[r2SCAN] orthorhombic BeSiN2 [Pna21], interstitial H: ΔM_tot of the cell on adding one H atom = 1 μ_B
[r2SCAN] Y2Pd [Pnma]: density = 6.16 g/cm3, energy above the lowest-energy combination of other phases = 5 meV per atom, crystal binding energy relative to isolated atoms = 4.74 eV atom⁻¹, DOS at the Fermi level = 1.07 per eV per atom
[r2SCAN] Ge2MoN4 [P63/mmc, hexagonal], elements: metals: ΔE for the lowest-energy site swap of two unlike atoms = 6.98 eV
[r2SCAN+rVV10] CaP2O6N2H6 [P21/c, monoclinic], (001) face: surface energy γ = 0.80 J/m^2
[r2SCAN] CaCo2Ge2 [I4/mmm, tetragonal] (remark: the magnetic order is undecided): largest atom-resolved magnetic moment = 0.55 μ_B, net magnetization = 0.00 T, abs((N_↑ − N_↓)/(N_↑ + N_↓)) at EF = 0.00 %, FM stabilisation energy against the most favourable competing order = -1 meV per magnetic atom
[r2SCAN] Sc6Ni13Pt3Si7 [R3m, rhombohedral]: formation energy = -0.81 eV atom⁻¹
[r2SCAN+rVV10] TlGaSe2 [I4/mcm]: Wulff-averaged surface energy = 0.37 J/m^2, relative area of the most exposed facet family in the Wulff construction = 41 %, flatness of the equilibrium crystal shape = 1, elongation of the equilibrium crystal shape = 1.9, particle sphericity from the Wulff construction = 0.90, energy of formation of a 5 nm nanocrystal = -0.596 eV atom⁻¹
[BEEF-vdW] Au2Ti4N3 [P-3m1, trigonal], compare: mixture: formation energy calculated with the BEEF-vdW functional = -1.210 eV atom⁻¹, standard deviation σ_BEEF of the formation energy E_f = 0.173 eV atom⁻¹, ensemble error estimate for the energy with respect to the mixture of competing phases = 27 meV per atom, fraction of the ensemble in which it is lower in energy than the mixture of competing phases = 39 %
[r2SCAN] CdZn2F6 [Pbcn, orthorhombic], (311) face: ionization potential (IP) = 8.24 eV
[r2SCAN] MgZnAl4O8 [R3m]: volume = 9.4 Å³/atom
[r2SCAN] Ni4OsPt10Zn [P4/mmm], (101) surface: surface energy γ = 1.80 J/m^2
[r2SCAN] Ba6Lu2Al4O15 [P2/c, monoclinic], (101) face: surface energy γ = 1.08 J/m^2
[r2SCAN] Ni13Pd2Al4Si [P4/m, tetragonal]: net magnetic moment μ = 0.19 μB/atom
[HSE06] Mg2SnGeP4 [Pc, monoclinic]: calculated band gap = 2.15 eV
[r2SCAN] HfFeAl [Imma, orthorhombic]: √⟨v_F²⟩ = 4.14 10⁵ m/s, Drude plasma frequency for E ∥ a = 4.11 eV, ωp (E ∥ b) = 3.05 eV, plasma frequency for light polarized along c = 4.41 eV
[r2SCAN+rVV10] LaCu3 [Immm]: volume = 17.0 Å³/atom